Crystal; Space group; Functional; Remark; Result
tetragonal AgAu3Mg2Y2; I4mm; r²SCAN; -; volume 20.5 Å3/atom
orthorhombic BiLi2Rb4Sb; Amm2; PBEsol; -; "Hill shear modulus 6.89 GPa; Young's modulus (Voigt–Reuss–Hill average) 17.65 GPa; max. Γ phonon freq. (computed cell) 422.0 cm⁻¹; E_mix (ref. Rb2LiBi and Rb2LiSb, both Cmcm) 0.303 meV atom⁻¹; Poisson's ratio (Hill) 0.280; polycrystalline longitudinal elastic wave velocity v_l 2.488 km/s"
PtNi5; P-6m2; r²SCAN; -; "DOS within ~0.2 eV of E_F 1.347 states/eV per atom; DOS spin polarization near E_F -77.31 %; maximum spin magnetic moment on a single atom 0.860 Bohr magnetons"
triclinic GaSScSe2TeZn; P1; HSE06; doubtful: it includes the strain energy of another functional's geometry; E_mix (ref. ZnScGaSe3Te and ZnScGaS3Te, both P1) 3.010 meV atom⁻¹